First-principles data

WVGe2Si2 (space group Amm2) was studied in r²SCAN, where its V/N equals 13.9 Å³/atom.
ordered Cs0.25K0.5Li0.25Cl (space group Cmmm) was studied in HSE, where its theoretical bandgap equals 6.10 eV.